Computed values

Ge–H bond-breaking reaction between HF and the GeH(GeH3)F–H cluster model of Ge in water, associative pathway, 3 additional explicit waters, etchant concentration 1 mol/L
functional: LC-ωPBE-D3(BJ)/SMD//B3LYP-D4
remark: this method missed its lab check; the change with temperature is unreliable; ωB97M-V's barriers for Ge and SiGe are far above those from measured etch rates
log10 of the Eyring rate per bond in s⁻¹ (80 °C, 1 mol/L of etchant): -7.8

Al–N bond-breaking step in the wet etching of AlN (modeled by the Al(OH)2(H2O)-NHAl(OH)2(H2O) cluster) by CH3COOH(aq), with 3 extra explicit water molecules and 1 M etchant, route where the new group first attaches to the metal
functional: r2SCAN-D4/SMD//B3LYP-D4
remark: this method missed its lab check; the change with temperature is unreliable; the metal has fewer neighbors than in many solids, so may react far more easily than its film; the metal may hold too few waters; ωB97M-V's barriers on metals are below measured ones; forms with a further bridge, which can be much lower, were left out
log10 of the Eyring rate per bond in s⁻¹ (80 °C, 1 mol/L of etchant): 5.7